Computed values

Compound; System; Theory; Remark; log10 of the reaction rate per free site in s⁻¹ from the gas phase at 1 Torr and 25 °C; log10 of the reaction rate per free site in s⁻¹ from the gas phase at 1 Torr and 250 °C; log10 of the reaction rate per free site in s⁻¹ from the gas phase at 1 Torr and 600 °C; Base-10 logarithm of the first-order rate constant in s⁻¹ for reaction of the adsorbed reactant at 25 °C; Base-10 logarithm of the first-order rate constant in s⁻¹ for reaction of the adsorbed reactant at 250 °C; Base-10 logarithm of the first-order rate constant in s⁻¹ for reaction of the adsorbed reactant at 600 °C
amorphous SiO2 with 4.1 × 10¹⁴ F atoms/cm²; etch step (*O)3SiF + CHF3(g) → (*O)2SiF2 + *OCHF2 (CHF3 breaking the Si-O back bond), at the Si that starts bonded to F at 1.56, O at 1.61, O at 1.62 and O at 1.64 Å, whose 1.64 Å bond breaks, 1.45 nm² cell; transition-state theory on HSE06-D3(BJ)//r²SCAN+rVV10; "r2SCAN+rVV10 missed its lab check on barriers; a lower path may exist; one patch of a glass that a learned potential made; one site of one small amorphous model; the surface is metastable, as it has a lower form"; -46.1; -25.4; -14.2; -40.2; -17.7; -5.8